YCuBi₂ (P4/nmm), (100) slab, 4.5 Å film / r²SCAN+D3(BJ) (remark: doubtful: the gap is so narrow that the bands may be crossed or inverted) / calculated band gap: 0.12 eV
Hf₃Ir₅B₂ (P4/mbm) / r²SCAN / density of states within about 0.4 eV of the Fermi level: 0.279 states/eV per atom
Sc₄HfNi₅ (P4/mmm), (101) slab, 9.2 Å film / GGA-PBEsol / work function: 3.78 eV
IrAl₃ (P6₃/mmc, hexagonal), iridium-site bismuth, 25% Bi doping / rev-vdW-DF2 / density of states within about 0.4 eV of the Fermi level: 0.261 states/eV per atom
SbSe (C2/m), sheet, 1 layer / HSE06+D3(BJ) (remark: doubtful) / calculated smallest direct gap: 0.382 eV
Fe₂Pd₈Al (C2/m), (001) slab, 11.6 Å film / r²SCAN / work function: 4.42 eV
Ga₃Al₄P₇ (R3) / HSE / calculated widest gap near the Fermi level: 2.291 eV / calculated gap between filled and empty levels: 2.291 eV
Cs₂K₂CdP₂ (R3̄m) / r²SCAN / hole mass (harmonic mean over directions): 1.484 m_e
Mg₂MnCl₆ (C2/m), isolated sheet, 2 layers / HSE / hole mass (harmonic mean over directions): 1.154 m_e / largest spin moment on one atom: 4.607 μB
CuSnAsS₄ (Imma), Cu_Sn[0], 28-atom cell / GGA-PBEsol (remark: doubtful) / net spin moment of the cell: 0.333 μB / largest spin moment on one atom: 0.079 μB
Ta2RhC (R-3m), Nb substituting for Ta, 1 in 14 / r²SCAN+SOC / density of states within about 0.4 eV of the Fermi level: 0.501 states/eV per atom
LiSnAs (R3̄m), (101̄1) slab, 10.8 Å film / r²SCAN / ionization energy: 3.91 eV